{"compound": "cubic Re3Si", "space_group": "No. 223", "method": "HSE", "formation enthalpy [eV atom⁻¹]": 0.2, "experimental value": "Re3Si (phase not stated): formation enthalpy -51.7 kJ/mol (298 K)"}
{"compound": "SrMgCu2Si2", "space_group": "P-3m1", "method": "HSE", "formation enthalpy [eV atom⁻¹]": -0.3}
{"compound": "rhombohedral Sr3CdIn6O12Te", "space_group": "No. 160", "method": "r²SCAN", "formation enthalpy [eV atom⁻¹]": -1.9}
{"compound": "hexagonal LaIr3Zn2", "space_group": "No. 191", "method": "HSE", "formation enthalpy [eV atom⁻¹]": -0.5}
{"compound": "trigonal Sr3CaTa2O9", "space_group": "No. 164", "method": "r2SCAN+D3(BJ)", "formation enthalpy [eV atom⁻¹]": -3.3}
{"compound": "tetragonal LiIn3", "space_group": "No. 139", "method": "OFR2", "formation enthalpy [eV atom⁻¹]": -0.2}
{"compound": "Ga4AlP2Sb3", "space_group": "Cm", "method": "GGA-PBEsol", "formation enthalpy [eV atom⁻¹]": -0.2}
{"compound": "monoclinic Ge2Nb2O7", "space_group": "No. 12", "method": "MACE-MPA-0 (machine-learned potential)", "formation enthalpy [eV atom⁻¹]": -2.2}
{"compound": "rhombohedral CsK2Ag3Sb2", "space_group": "No. 166", "method": "PET-OMat-S+D3(BJ) (machine-learned potential)", "formation enthalpy [eV atom⁻¹]": -0.3}
{"compound": "tetragonal BaPtAl3", "space_group": "No. 107", "method": "LDA", "formation enthalpy [eV atom⁻¹]": -0.6}
{"compound": "rhombohedral ordered PbS0.8Se0.2", "space_group": "No. 160", "method": "TPSS", "remark": "doubtful: it includes the strain energy of another functional's geometry", "formation enthalpy [eV atom⁻¹]": -0.4}
{"compound": "monoclinic LuTaS4", "space_group": "No. 13", "method": "HSE", "formation enthalpy [eV atom⁻¹]": -1.5}